Computed values

Task: estimate the r2SCAN result for Sr2MgAl2 [Immm].
Answer: quadrupole coupling size (Mg) 9.03 MHz, highest NQR line (Mg) 2.70 MHz, field gradient Vzz (Al) 1.16 ×10²¹ V/m², field gradient's asymmetry (Al) 0.87, quadrupole coupling size (Al) 4.10 MHz and highest NQR line (Al) 1.11 MHz

Task: estimate the r2SCAN+rVV10 result for CaHgCl2 [R-3m].
Answer: quadrupole coupling size (Hg) 16.0 MHz and highest NQR line (Hg) 8.01 MHz

Q: What does r2SCAN give for tetragonal SrLa2MgIr [P4/mmm]?
A: The quadrupole coupling size (La) is 43.6 MHz and the highest NQR line (La) is 9.24 MHz.

Q: What does r2SCAN+rVV10 give for monoclinic Bi2IrSe4Cl [C2/m]?
A: The quadrupole coupling size (Ir) is 174 MHz and the highest NQR line (Ir) is 94.4 MHz.